First-principles data

| compound | symmetry | case | method | remark | result |
|---|---|---|---|---|---|
| half-Heusler ScPtSb | - | nitrogen on the antimony site | r²SCAN with HSE06 band edges | further charges may be stable | number of unpaired electrons in the -1 charge state 1; number of unpaired electrons in the -2 charge state 0.00; number of unpaired electrons in the -3 charge state 1; number of unpaired electrons in the -4 charge state 0.00 |
| Li2Ca3N6 (140) surface | Pmma, orthorhombic | terminated by 0.5 Ca (out of CaN) over 0.5 N (out of 2 N), 0.5 N (out of 2 N), 0.5 N (out of CaN), a half-occupied layer of Li, a half-occupied layer of Ca, a half-occupied layer of Li, CaN0.5 (out of CaN), 1.5 N (out of 2 N), 1.5 N (out of 2 N), Ca0.5N (out of CaN) and Li | r²SCAN | - | mean surface excess energy per unit area 0.91 J m⁻²; tensile surface stress averaged over both faces and all in-plane directions 0.1 N/m |
| Ti2Ni2GaSb (001) surface | I-42d, tetragonal | terminated by a half-occupied layer of Ni over Ti, from the bulk band edges | HSE06 | - | valence band maximum below the vacuum level 4.5 eV |
| Ba2LuIrO6 (110) surface | Fm-3m, cubic | terminated by 2 O over Ba2LuIrO2 | r²SCAN | - | WF 4.1 eV |